First-principles data

formation of Cu(SiH3)2(acac) from Cu(acac) and Si2H6 via gas-phase oxidative addition, acac: acetylacetonate by PBE0-D3(BJ)//ωB97X-D3(BJ) (remark: the same calculation in ωB97M-V missed its lab check on activation energies) => H(TS) − H(separated reactants) at 298 K on the singlet (S = 0) surface -86.7 kJ mol⁻¹
Mo3Al (space group Pm-3n, no. 223), vacancy-mediated scandium diffusion, Mo-site substitutional–vacancy pair, vacancy also on the Mo site by RPBE on r2SCAN geometries (remark: not checked against measurements) => E_b(solute–vacancy), with E_b > 0 for attraction 0.77 eV
free-standing (101)-cut membrane of rutile-structured GeO2 (P42/mnm) comprising 10 cationic layers, clean surface by r2SCAN+rVV10 (remark: not checked against measurements; the k-mesh can miss a band edge) => average ionization potential of the two surfaces 7.77 eV, E_ea averaged over the two sides 5.54 eV, theoretical VBM–CBM gap (counting any surface states) 2.22 eV
diamond (110) face with all other surface sites capped by H atoms, reaction H(g) + F* → HF(g) (abstraction by a radical) at a surface C atom, neighbouring C atom carrying H, lateral cell area 1.07 nm² by transition-state theory on rev-vdW-DF2//r2SCAN+rVV10 (remark: r2SCAN+rVV10 missed its lab check on barriers) => log10(rate/s⁻¹) per free site from the gas at 1 Torr, 700 °C 3.5, log10(rate/s⁻¹) per free site from the gas at 1 Torr, 900 °C 3.9, log10(rate/s⁻¹) per free site from the gas at 1 Torr, 1100 °C 4.2
clean W(110), C atom (bonded to 2 H and 2 C, and to W of the surface) of intact adsorbed butanal, areal coverage of 0.88 per square nanometer by PBEsol ΔSCF on r2SCAN+rVV10 geometries (remark: not checked against measurements) => core-level C 1s binding-energy shift (relative to C bonded to 2 H and 2 C in gaseous butanal, 1.50 and 1.52 Å from its heavy neighbours, after adding the adsorbate-free surface's work function) -1.09 eV
clean Al(111), F atom (bonded to Al of the surface; one of 2 alike) of reacted F2 (split into 2 × F (on Al)), areal coverage of 0.91 per square nanometer by r2SCAN+rVV10 (remark: other products may be lower) => F(adsorbate)-Al(surface) bond distance 1.68 Å, height relative to the topmost heavy atom of the surface before adsorption 2.1 Å
short-circuited Ru(0001)/HfO2(111)/Ru(0001) capacitor with a polar Pca2_1 film, 6 cation planes thick, hcp Ru strained to fit the film, abrupt single-domain model, polarization counted from cubic fluorite, with 1/2 H added for each outermost cation at its top interface, polarized away from the top interface, at the interface that the polarization points toward by r2SCAN+rVV10 (remark: not checked against measurements) => number of contacts from film O to electrode Ru, normalized by interface area 6.7 per nm², shortest distance from a film oxygen atom to an electrode ruthenium atom 2.05 Å, average O(film)–Ru(electrode) contact distance 2.10 Å, number of contacts from film Hf to electrode Ru, normalized by interface area 31.2 per nm², shortest distance from a film hafnium atom to an electrode ruthenium atom 2.96 Å, average Hf(film)–Ru(electrode) contact distance 3.35 Å
ZnInGaO4 (space group R3m), Fe on In's site, ordered model, charge +1, 4 unpaired electrons by r2SCAN + T-matrix (remark: not checked against measurements; the defect's scattering is probably a little low; a charged defect's resonance can depend on the cell's size; leaves out scattering by the defect's spin or reorientation; the change in the bonds probably reaches beyond the atoms calculated; the real, disordered material conducts heat much less well) => frequency of the lowest phonon-scattering resonance, sharp or broad, determined from scattering phase shifts 2.5 THz
TiSi2 (space group Cmcm), S trapped at a vacancy of Ti, S next to 8 Si by r2SCAN (remark: not checked against measurements) => vacancy trapping energy of interstitial sulfur neglecting zero-point energy (positive when trapping is favorable) 3.07 eV, E_b of interstitial S to the vacancy (with ZPE, E_b > 0 for attraction) 3.09 eV
gas-phase abstraction from IrCl(CO)3 by SiH3 to form Ir(CO)3 and SiH3Cl by ωB97M-V//ωB97X-D3(BJ) (remark: this method missed its lab check on activation energies; strong spin-orbit coupling is left out) => enthalpy of the doublet transition state relative to the separated reactants at 298 K -60.5 kJ mol⁻¹
reaction Ni(EtCp)2* → Ni(EtCp)* + (EtCp)* on Al/Ni-terminated NiAl(110) precovered with 21.9 Ni per nm², A = 1.64 nm² by RPBE//rev-vdW-DF2 (remark: may include the slab's own magnetism; the program warned about an electronic state; the path may rise further; only an estimate, as no saddle converged) => energy of the activated complex relative to the reactant in the gas phase 0.90 eV
(01-12) InF3, ligand transfer F* + SnCl4 → Cl* + SnFCl3, which hands Cl to a top In atom (originally bonded to 6 F), cell area 1.17 nm² by rev-vdW-DF2//r2SCAN+rVV10 (remark: not checked against measurements) => ΔE_ads before reaction (negative if bound) -1.20 eV, overall reaction energy, separated reactants to separated products -0.02 eV, reaction energy to the adsorbed products, referenced to the separated reactants, excluding desorption -0.37 eV, desorption energy of the gaseous reaction product 0.36 eV
baddeleyite-type HfO2, nearest-neighbor Sn_Hf–N_i pair, charge-state-specific ground-state geometry by r2SCAN (remark: not checked against measurements) => (0/−1) CTL above the VBM 1.77 eV, pressure derivative of the (0/-1) level position above the valence-band maximum 14 meV/GPa, d[E_C − ε(0/-1)]/dP -9 meV/GPa
enol form of acetylacetone adsorbed on the clean TiC(100) surface, undissociated, 0.82 molecules/nm² by vdW-DF2 (remark: a bond of the surface opens) => shortest bond from adsorbate C to surface C 1.48 Å
gaseous COBr, name: bromooxocarbon by G0W0@ωB97X-D3(BJ)//ωB97X-D3(BJ) (remark: not checked against measurements) => ionization energy of occupied level 7, counted from the highest, degenerate levels grouped 17.2 eV, ionization energy of occupied level 8, counted from the highest, degenerate levels grouped 19.7 eV, ionization energy of occupied level 9, counted from the highest, degenerate levels grouped 24.5 eV, ionization energy of occupied level 10, counted from the highest, degenerate levels grouped 25.2 eV, ionization energy of occupied level 11, counted from the highest, degenerate levels grouped 35.7 eV
a 2-atom Mg cluster on monolayer MoSe2, lowest flat-lying form by r2SCAN+rVV10 => minimum Mg-Mg interatomic distance in the cluster 3.09 Å, minimum distance to surface Se atoms 2.82 Å, net atomic charge summed over the cluster, Bader method 1.40 e, Σm_Hirshfeld over the cluster atoms (spin only) 0.0 Bohr magnetons, adhesion energy relative to the free cluster frozen in its supported geometry (positive = bound) 1.17 eV